- reactant complex of the gas-phase oxidative addition Pt(CH3)2(cod) + HBr → PtH(CH3)2(cod)Br, singlet; cod: 1,5-cyclooctadiene: PBE0-D3(BJ)//ωB97X-D3(BJ) (remark: not checked against measurements) ΔH_298 with respect to the isolated reactants -36.4 kJ/mol
- intermediate of the gas-phase ligand exchange Rh(EtCp)(chd) + AlH3 → RhH(chd) + AlH2(EtCp), singlet, with both the old and the new bonds; chd: 1,3-cyclohexadiene: r²SCAN-D4//ωB97X-D3(BJ) (remark: not checked against measurements) ΔH_298 with respect to the isolated reactants -91.2 kJ/mol
- product complex of the gas-phase protolysis TaCp(CO)4 + HI → TaI(CO)4 + CpH, singlet: PW6B95-D3(BJ)//ωB97X-D3(BJ) (remark: not checked against measurements) ΔH_298 with respect to the isolated reactants -8.7 kJ/mol
- pre-abstraction complex for InF3 + GeH3 → InF2 + GeH3F (gas phase), doublet: ωB97M-V//ωB97X-D3(BJ) (remark: not checked against measurements) ΔH_298 with respect to the isolated reactants -45.6 kJ/mol
- pre-abstraction complex for RhH(CO)4 + CF3 → Rh(CO)4 + CHF3 (gas phase), doublet: PW6B95-D3(BJ)//ωB97X-D3(BJ) (remark: not checked against measurements) ΔH_298 with respect to the isolated reactants -3.5 kJ/mol
- reactant adduct Nb(N(CH3)2)5···CH3 of the gas-phase abstraction leading to Nb(CH3NCH2)(N(CH3)2)4 + CH4, doublet: PW6B95-D3(BJ)//ωB97X-D3(BJ) (remark: not checked against measurements) ΔH_298 with respect to the isolated reactants -10.5 kJ/mol
- the reactant complex of the gas-phase insertion Ta(CH3)3Cl2 + SiCl2 → Ta(SiCl2CH3)(CH3)2Cl2, singlet: PW6B95-D3(BJ)//ωB97X-D3(BJ) (remark: not checked against measurements) ΔH_298 with respect to the isolated reactants -20.5 kJ/mol
- reactant complex of the gas-phase oxidative addition Rh(Me-amd)(CO)2 + SiH2Cl2 → Rh(Me-amd)(SiH2Cl)Cl(CO)2, singlet; Me-amd: N,N'-dimethylacetamidinate: PBE0-D3(BJ)//ωB97X-D3(BJ) (remark: not checked against measurements) ΔH_298 with respect to the isolated reactants -27.0 kJ/mol
- pre-reaction complex of the gas-phase protolysis TiF4 + CH3CH2OH → Ti(CH3CH2O)F3 + HF, singlet: r²SCAN-D4//ωB97X-D3(BJ) (remark: not checked against measurements) ΔH_298 with respect to the isolated reactants -63.0 kJ/mol
- product complex of the gas-phase protolysis Ru(EtCp)(dmpd) + HI → Ru(dmpd)I + EtCpH, singlet; EtCpH: 1-ethylcyclopentadiene, dmpd: 2,4-dimethylpentadienyl: ωB97M-V//ωB97X-D3(BJ) (remark: not checked against measurements) ΔH_298 with respect to the isolated reactants -15.9 kJ/mol
- the product complex of the gas-phase silylation Ta(N(CH3)2)5 + Si2H6 → Ta(N(CH3)2)4(SiH3) + SiH3N(CH3)2, singlet: PW6B95-D3(BJ)//ωB97X-D3(BJ) (remark: not checked against measurements) ΔH_298 with respect to the isolated reactants -2.3 kJ/mol
- the reactant complex of the gas-phase oxidative addition Rh(EtCp) + SiHCl3 → RhH(SiCl3)(EtCp), triplet: r²SCAN-D4//ωB97X-D3(BJ) (remark: not checked against measurements) ΔH_298 with respect to the isolated reactants -97.5 kJ/mol
- an intermediate of the gas-phase ligand exchange Ru(EtCp)(dmpd) + AlCl3 → Ru(dmpd)Cl + Al(EtCp)Cl2, singlet, with both the old and the new bonds; dmpd: 2,4-dimethylpentadienyl: PBE0-D3(BJ)//ωB97X-D3(BJ) (remark: not checked against measurements) ΔH_298 with respect to the isolated reactants -3.2 kJ/mol
- the reactant complex of the gas-phase addition Mo((CH3)3CN)2Cl2 + H2O → Mo((CH3)3CNH)((CH3)3CN)(OH)Cl2, singlet: PW6B95-D3(BJ)//ωB97X-D3(BJ) (remark: not checked against measurements) ΔH_298 with respect to the isolated reactants -38.1 kJ/mol
- an intermediate of the gas-phase ligand exchange Hf(N(CH3)2)4 + Al(CH3)2Cl → Hf(N(CH3)2)3Cl + Al(N(CH3)2)(CH3)2, singlet, with both the old and the new bonds: PW6B95-D3(BJ)//ωB97X-D3(BJ) (remark: not checked against measurements) ΔH_298 with respect to the isolated reactants -169.7 kJ/mol
- product complex for the gas-phase ligand-exchange reaction SiHF3 + AlH3 → SiH2F2 + AlH2F, singlet: PBE0-D3(BJ)//ωB97X-D3(BJ) (remark: not checked against measurements) ΔH_298 with respect to the isolated reactants -77.5 kJ/mol
- product complex for the gas-phase ligand-exchange reaction WH2Br3 + AlH3 → WH3Br2 + AlH2Br, doublet: PW6B95-D3(BJ)//ωB97X-D3(BJ) (remark: not checked against measurements; strong spin-orbit coupling is left out) ΔH_298 with respect to the isolated reactants -189.3 kJ/mol
- product-side complex in the gas-phase protolytic ligand exchange PtF6 + HBr → PtBrF5 + HF, triplet: PW6B95-D3(BJ)//ωB97X-D3(BJ) (remark: not checked against measurements; strong spin-orbit coupling is left out) ΔH_298 with respect to the isolated reactants -171.7 kJ/mol
- an intermediate of the gas-phase ligand exchange Sc(Me-amd)Cp2 + SiH3N(CH3)2 → Sc(N(CH3)2)Cp2 + SiH3N(C(CH3)(NCH3))(CH3), singlet, with both the old and the new bonds; Me-amd: N,N'-dimethylacetamidinate: r²SCAN-D4//ωB97X-D3(BJ) (remark: not checked against measurements) ΔH_298 with respect to the isolated reactants 30.3 kJ/mol
- reactant complex (RC) for RhF6 + CH3CH(CH3)OH → Rh(CH3CH(CH3)O)F5 + HF (protolysis, gas phase), quartet: PW6B95-D3(BJ)//ωB97X-D3(BJ) (remark: not checked against measurements) ΔH_298 with respect to the isolated reactants -143.1 kJ/mol
- the reactant complex of the gas-phase ligand exchange Ir(acac)(cod) + Al(CH3)3 → Ir(CH3)(cod) + Al(acac)(CH3)2, singlet; acac: acetylacetonate, cod: 1,5-cyclooctadiene: PBE0-D3(BJ)//ωB97X-D3(BJ) (remark: not checked against measurements) ΔH_298 with respect to the isolated reactants -57.5 kJ/mol
- prereaction complex for the ligand exchange WH(O)Cl3(g) + AlH3(g) → WH2(O)Cl2(g) + AlH2Cl(g), singlet: ωB97M-V//ωB97X-D3(BJ) (remark: not checked against measurements) ΔH_298 with respect to the isolated reactants -108.6 kJ/mol
- product complex formed when InF3 exchanges ligands with Al(N(CH3)2)3 in the gas phase, giving In(N(CH3)2)F2 and Al(N(CH3)2)2F, singlet: PBE0-D3(BJ)//ωB97X-D3(BJ) (remark: not checked against measurements) ΔH_298 with respect to the isolated reactants -323.3 kJ/mol
- entrance-channel complex of the gas-phase Ru(C6H6) + PH3 → RuH(C6H6)(PH2) oxidative addition, triplet: r²SCAN-D4//ωB97X-D3(BJ) (ωB97X-V for some structures) (remark: not checked against measurements) ΔH_298 with respect to the isolated reactants -173.6 kJ/mol